Q: What does DFT-HSE06 give for Tl2MgSnO6 [R3]?
A: The computed direct gap Eg^dir is 1.89 eV, the bandgap calculated with spin–orbit coupling (SOC) is 1.86 eV and the computed direct band gap with SOC is 1.86 eV.

Task: estimate the DFT-HSE06 result for triclinic C₁₂H₁₄Br₂N₂PdS [P1̄, #2].
Answer: computed direct gap Eg^dir 3.66 eV and bandgap calculated with spin–orbit coupling (SOC) 3.60 eV

Task: estimate the DFT-HSE06 result for La3TcO7 [Cmcm].
Answer: computed direct gap Eg^dir 1.67 eV

Task: estimate the DFT-r2SCAN result for trigonal Ba₂Mg₁₂Ge₇ [P3̄, #147].
Answer: computed direct gap Eg^dir 0.57 eV

Task: estimate the DFT-r2SCAN result for triclinic Li₂ZnW₂O₈ [P1̄, #2].
Answer: computed direct gap Eg^dir 3.80 eV and bandgap calculated with spin–orbit coupling (SOC) 3.67 eV

Task: estimate the DFT-HSE06 result for famatinite (Cu₃SbS₄).
Answer: computed direct gap Eg^dir 0.42 eV, bandgap calculated with spin–orbit coupling (SOC) 0.41 eV and computed direct band gap with SOC 0.41 eV
In experiments on it, the band gap is 0.74 eV (famatinite, 298 K).

Q: What does DFT-HSE06 give for orthorhombic Sr₂InGaTe₅ [Cmc2₁, #36]?
A: The computed direct gap Eg^dir is 1.22 eV, the bandgap calculated with spin–orbit coupling (SOC) is 0.87 eV and the computed direct band gap with SOC is 1.05 eV.

Task: estimate the DFT-HSE06 result for Sr2SnF8 [Cm].
Answer: computed direct gap Eg^dir 6.70 eV, bandgap calculated with spin–orbit coupling (SOC) 6.70 eV and computed direct band gap with SOC 6.70 eV

Q: What does DFT-HSE06 give for trigonal K₃Na₂TiF₉ [P3̄m1, #164]?
A: The computed direct gap Eg^dir is 4.63 eV and the bandgap calculated with spin–orbit coupling (SOC) is 4.61 eV.

Q: What does DFT-r2SCAN give for trigonal RbSb(PO₄)₂ [P3̄, #147]?
A: The computed direct gap Eg^dir is 4.24 eV and the bandgap calculated with spin–orbit coupling (SOC) is 4.09 eV.

Q: What does DFT-HSE06 give for triclinic Mo₁₃O₃₃ [P1, #1]?
A: The computed direct gap Eg^dir is 0.64 eV.

Q: What does DFT-HSE06 give for tetragonal ZnAmCl₄ [I4₁/a, #88]?
A: The computed direct gap Eg^dir is 2.53 eV and the bandgap calculated with spin–orbit coupling (SOC) is 1.84 eV.

Task: estimate the DFT-HSE06 result for C18H28N4O8 [P-1].
Answer: computed direct gap Eg^dir 6.12 eV and bandgap calculated with spin–orbit coupling (SOC) 6.06 eV

Q: What does DFT-HSE06 give for C20H20CoN6O10 [P-1]?
A: The computed direct gap Eg^dir is 2.48 eV.

Q: What does r2SCAN+rVV10 give for cubic ordered Mg₀.₇₅Hg₀.₂₅Po [P4̄3m, #215]?
A: The computed direct gap Eg^dir is 0.64 eV and the bandgap calculated with spin–orbit coupling (SOC) is 0.00 eV.

Task: estimate the DFT-HSE06 result for monoclinic Cs₃RbK₂H₆ [C2/m, #12].
Answer: computed direct gap Eg^dir 3.51 eV and bandgap calculated with spin–orbit coupling (SOC) 3.45 eV

Task: estimate the r2SCAN+U+rVV10 result for orthorhombic chromium(III) oxide chloride [Pmmn, #59].
Answer: computed direct gap Eg^dir 2.04 eV
In the lab, it shows a band gap of 2.8 eV.

Q: What does DFT-HSE06 give for triclinic C₇H₉NO₆S [P1̄, #2]?
A: The computed direct gap Eg^dir is 4.39 eV and the bandgap calculated with spin–orbit coupling (SOC) is 4.28 eV.

Task: estimate the r2SCAN+U result for triclinic CoP₄O₁₂ [P1̄, #2].
Answer: computed direct gap Eg^dir 1.73 eV

Task: estimate the DFT-r2SCAN result for type-d potassium trifluorocuprate(II).
Answer: computed direct gap Eg^dir 1.35 eV

Q: What does DFT-HSE06 give for rhombohedral Na₂DyPuO₆ [R3, #146] (remark: 4f levels left out)?
A: The computed direct gap Eg^dir is 3.33 eV.

Q: What does DFT-HSE06 give for tetragonal Ba₅Au₂O₈ [I4/mmm, #139]?
A: The computed direct gap Eg^dir is 2.85 eV, the bandgap calculated with spin–orbit coupling (SOC) is 2.86 eV and the computed direct band gap with SOC is 2.86 eV.

Q: What does DFT-HSE06 give for tetragonal Li₃UO₄ [I4/mmm, #139]?
A: The computed direct gap Eg^dir is 3.66 eV.

Q: What does DFT-HSE06 give for CsPaO3 [Pm-3m]?
A: The computed direct gap Eg^dir is 4.92 eV, the bandgap calculated with spin–orbit coupling (SOC) is 4.04 eV and the computed direct band gap with SOC is 4.47 eV.